Computed values

| formula | symmetry | functional | result |
|---|---|---|---|
| Ir6Ga3Sn2B2 | P-62m, no. 189 | r2SCAN | density 13.72 g/cm³; energy above competing phases -39 meV/atom; cohesive energy 5.81 eV/atom; states at Fermi level 0.25 per eV per atom |
| Na2CN2(0 1 0) surface | C2/m, no. 12 | r2SCAN | surface energy 0.35 J/m2 |